Q: What does rev-vdW-DF2//r2SCAN+rVV10 give for Al(NMe2)3 adsorbed on Si(100)-(2×1), with one Cl on each dimer atom (coverage 0.85 per nm², reacted: AlC6H18N3Cl (with Cl from the surface, on Si)) (remark: not checked against measurements; counts from the monomer, though the vapour can be largely dimers; other products may be lower)?
A: The reactive adsorption energy from the gas (negative if exothermic) is -0.75 eV.